DFT results

Crystal; System; Functional; Remark; Mean phonon-defect scattering rate (3 THz) [ns⁻¹]; Mean phonon-defect scattering rate (4 THz) [ns⁻¹]; Mean phonon-defect scattering rate (6 THz) [ns⁻¹]; Mean phonon-defect scattering rate (8 THz) [ns⁻¹]; Mean phonon-defect scattering rate (12 THz) [ns⁻¹]; Mean phonon-defect scattering rate (16 THz) [ns⁻¹]
c-boron nitride; substitutional Zr on the B site (Zr_B), q = +1, defect density 1×10²⁰ cm⁻³, without phonon-carrier scattering; PBEsol (partly with r2SCAN force constants) + T-matrix and Boltzmann transport; "the same calculation in r2SCAN missed its lab check on dopants that give free carriers; the defect's scattering is probably a little low; from a small supercell, whose images affect the defect strongly"; 9.6; 410; 100; 68; 120; 130